First-principles data

Crystal, Symmetry, Functional, Refractive index at 589 nm nearly normal to the ac plane, Refractive index at 589 nm at 22° to the c axis, n(589 nm) at 4° from the a axis
CaWON2, P1, r2SCAN shifted to the HSE06 gap, 3.14, 3.46, 3.87